At the r2SCAN+rVV10 level, a surface Si atom (bonded to 4 N; 0.6 Å below the adsorbate-free surface's top heavy atom) beside reacted MoF6 (split into F3Mo (on N) and 3 × F (on Si)) on bare β-Si3N4(0001) (coverage 0.67 per nm²) (remark: the surface is metastable, as it has a lower form; other products may be lower) shows a shortest Si–N bond of 1.69 angstrom and a longest Si–N bond length of 1.93 angstrom.